Compound & Space group & System & Method & Remark & Result \\
\hline
SrMoO₄ & Cmcm & - & r²SCAN & - & calculated band gap 4.38 eV \\
Mg2ZrTiN4 & P2/m & Ta substituting for Zr, 1 in 4 & optB86b-vdW & doubtful: it includes the strain energy of another functional's geometry & energy of substitution 0.61 eV \\
MnPdP(100) & P4/nmm & 3.6 Å thick film & GGA-PBEsol & doubtful & DOS within ~0.2 eV of EF 0.601 states/eV per atom \\
Y₂ScZr₃N₆(010) & C2/m & 9.8 Å thick film & LDA & - & workfunction 2.85 eV \\
Co₂NiCu₃(112̄0) & P3m1 & 7.4 Å thick film & SevenNet-0 (machine-learned potential) & - & E_surf 1.79 J m⁻² \\
In3AlSb4 & Pm & - & evGW0@r2SCAN & - & calculated width of the largest electronic gap close to EF 0.649 eV; calculated HOMO-LUMO energy gap ΔEHL 0.649 eV \\
MgRh2In & Fm-3m & Ag substituting for Mg, 12.5% Ag & HSE06 & - & DOS within ~0.4 eV of EF 0.300 states/eV per atom \\
KAgReBr6 & P312 & - & GGA-PBEsol & - & net spin moment 0.33 μ_B/atom \\
ScIrSn(101̄0) & P6̄2m & 6.5 Å thick film & HSE06 & doubtful: it includes the strain energy of another functional's geometry & E_surf 1.70 J m⁻² \\
CaSb2O4 & C2/m & - & r2SCAN+D3(BJ) & - & cell volume per atom 16.4 Å³/atom \\
Y2BiTe & R-3m & - & HSE06 & - & DOS within ~0.4 eV of EF 0.371 states/eV per atom \\
Na₂UTe₂O₁₀ & C2/m & - & GGA-PBEsol & - & a-axis length 12.70 angstrom; unit-cell parameter b 3.905 angstrom; length of lattice vector c 8.546 angstrom \\